First-principles data

Calculations on the reaction N-AlMe2* + NH2 → N-AlMe(CH2)* + NH3 (hydrogen abstraction by a radical; following N-H* + AlMe3 → N-AlMe2* + CH4; the grafted Al is bonded to one N and one NH2 of the surface) on AlN(10-10) terminated by Al–NH2 and N–H groups (one per surface Al and N, respectively) (0.93 nm² supercell) with HSE06-D3(BJ)//r2SCAN+rVV10 (remark: not checked against measurements) yield an activation barrier (from the adsorbed state) of 0.20 eV, a transition-state energy (relative to the separated reactants) of 0.03 eV, a reverse barrier (from the adsorbed products) of 0.73 eV and an overall barrier (largest rise from any state to a later one, desorption included) of 0.20 eV.

With HSE06-D3(BJ)//r2SCAN+rVV10, we obtain for the reaction Si2H6(g) → SiH3* + SiH3* (dissociative adsorption) at the two atoms of one dimer (bare Si and bare Si) on otherwise Br-covered Si(001) with a (2×1) reconstruction (2.36 nm² surface cell) (remark: r2SCAN+rVV10 missed its lab check on barriers) an activation barrier (from the adsorbed state) of 0.72 eV, a transition-state energy (relative to the separated reactants) of -0.08 eV, a reverse barrier of 2.68 eV and an overall barrier (largest rise from any state to a later one) of 0.72 eV.

With optB88-vdW//r2SCAN+rVV10, we obtain for the reaction C6H6N* + H* → aniline at a full inhibitor layer of aniline (bound by aniline + OH* → C6H6N* + H2O; 4.2 per nm²) on amorphous HfO2 film surface with an areal OH density of 6.7/nm² (1.19 nm² supercell) (remark: r2SCAN+rVV10 missed its lab check on layers' densities and losses; a higher saddle may lie on the way; an unconfirmed saddle; one patch of a glass that a learned potential made) an activation barrier of 0.62 eV.

With HSE06-D3(BJ)//r2SCAN+rVV10, we obtain for the reaction SiH2Cl2(g) → SiH2Cl* + Cl* (dissociative adsorption) at the two atoms of one dimer (bare Si and bare Si) on otherwise H-covered Si(001)-2×1, with one Ga atom just under the site (2.36 nm² cell) (remark: r2SCAN+rVV10 missed its lab check on barriers) an activation barrier (from the adsorbed state) of 0.49 eV, a transition-state energy (relative to the separated reactants) of -0.05 eV, a reverse barrier of 1.70 eV and an overall barrier (largest rise from any state to a later one) of 0.49 eV.

Calculations on the reaction O-H* + O-WF5* → (O)2WF4* + HF (later ligand exchange; following O-H* + WF6 → O-WF5* + HF; the grafted W is bonded to one O and one OH of the surface) on OH-covered a-InGaZnO4 with 6.9 OH nm⁻² (1.16 nm² surface cell) with r2SCAN+rVV10 (remark: this method missed its lab check on barriers; one patch of a glass that a learned potential made) yield an activation barrier of 0.91 eV and a reverse barrier (from the adsorbed products) of 0.69 eV.

With optB88-vdW//r2SCAN+rVV10, we obtain for the reaction MoCl5 → MoCl4* + Cl* on (0001) surface of ruthenium with all fcc hollow sites occupied by hydrogen atoms (1.01 nm² supercell) (remark: r2SCAN+rVV10 missed its lab check on barriers; crowded by its periodic images; the adsorbed molecule is an ion) an activation barrier (from the adsorbed state) of 0.40 eV.

With r2SCAN+rVV10, we obtain for the reaction O-ZrCl3* + NH3 → O-ZrCl2(NH2)* + HCl (co-reactant's ligand exchange; following O-H* + ZrCl4 → O-ZrCl3* + HCl; the grafted Zr is bonded to one O and one OH of the surface) on α-cristobalite SiO2(101) with 4.9 single silanols per nm² (1.63 nm² cell) (remark: this method missed its lab check on barriers) an activation barrier (from the adsorbed state) of 1.83 eV, a transition-state energy (relative to the separated reactants) of 0.63 eV, a reverse barrier (from the adsorbed products) of 0.00 eV and an overall barrier (largest rise from any state to a later one, desorption included) of 2.17 eV.

Calculations on the reaction HfCl4 → HfCl3* + Cl* (dissociative adsorption) on clean (111) surface of Rh (0.99 nm² surface cell) with r2SCAN+rVV10 (remark: this method missed its lab check on barriers; r2SCAN+rVV10's magnetism here may be an artefact) yield an activation barrier (from the adsorbed state) of 0.16 eV, a transition-state energy (relative to the separated reactants) of -2.52 eV and a reverse barrier of 0.00 eV.

Calculations on the reaction GeH4(g) → GeH3* + H* (dissociative adsorption) at the two atoms of one dimer (bare Si and bare Si) on clean Si(001)-2×1 with a single Sb atom immediately beneath the site (2.36 nm² surface cell) with RPBE//r2SCAN+rVV10 (remark: r2SCAN+rVV10 missed its lab check on barriers; a barrierless path may exist) yield an activation barrier (from the adsorbed state) of 0.41 eV, a transition-state energy (relative to the separated reactants) of 0.39 eV and a reverse barrier of 2.00 eV.

Calculations on the reaction FC6H4NH2 → C6H5FN* + H* (by N-H scission) on Mo(110) (clean surface) (1.12 nm² supercell) with optB88-vdW//r2SCAN+rVV10 (remark: r2SCAN+rVV10 missed its lab check on barriers) yield an activation barrier (from the adsorbed state) of 0.92 eV and a transition-state energy (relative to the separated reactants) of -1.85 eV.

Calculations on the reaction O-GaMe2* + H2O → O-GaMe(OH)* + CH4 (co-reactant's ligand exchange; following O-H* + GaMe3 → O-GaMe2* + CH4; the grafted Ga is bonded to one O and one OH of the surface) on hydroxylated wurtzite ZnO(0001), with 5.6 bridging OH per nm² (1.08 nm² cell) with r2SCAN+rVV10 (remark: this method missed its lab check on barriers; the barrier may be largely the molecule's release from another site; the polar slab has an unscreened field) yield an activation barrier (from the adsorbed state) of 1.19 eV, a transition-state energy (relative to the separated reactants) of -0.06 eV, a reverse barrier (from the adsorbed products) of 1.55 eV and an overall barrier (largest rise from any state to a later one, desorption included) of 1.19 eV.

With HSE06-D3(BJ)//r2SCAN+rVV10, we obtain for the reaction N-H* + SiCl4 → N-SiCl3* + HCl on amorphous Si3N4 with 4.3 NH2 and 4.3 NH per nm² (1.16 nm² cell) (remark: r2SCAN+rVV10 missed its lab check on barriers; includes a surface proton's move; its edge-sharing tetrahedra may be unusually reactive; one patch of a glass that a learned potential made; the slab has a lower form) an activation barrier (from the adsorbed state) of 0.75 eV.